Within PBEsol on HSE06 geometries, Zn on In's site in bixbyite In2O3 [Ia-3] (charge 0, spin 1/2, on the In site with 6 O at a mean 2.19 Å, about C2 symmetry, nucleus: In with 6 O at 2.17 to 2.22 Å, 4.69 Å from the atom with the most spin, mean of 2 alike) (remark: a lower, rearranged state exists; the isotropic part lacks core polarization) is found to have an isotropic ¹¹⁵In hyperfine coupling a of -9.35 MHz and an axial ¹¹⁵In hyperfine coupling b (A∥ = a + 2b) of 0.26 MHz.